Simulation summary

Compound  System  Theory  Remark  ²H quadrupole coupling constant C_Q [MHz]  EFG asymmetry parameter η
InGaZnO4 (amorphous, low density, 4.75 g/cm³)  H atom (neighbours In at 1.88 Å (which has 5 O), In at 2.05 Å (5 O); nearest O at 2.49 and 2.51 Å) at interstitial H (charge -1; as H on metal; nearest metals In at 1.9 Å, In at 2.1 Å, In at 2.8 Å, In at 2.8 Å and Zn at 2.9 Å)  r²SCAN  such values missed their lab check, which had only other elements; a learned potential made the glass; the structure isn't a minimum in HSE06; usually not the lowest form at this charge  0.036  0.78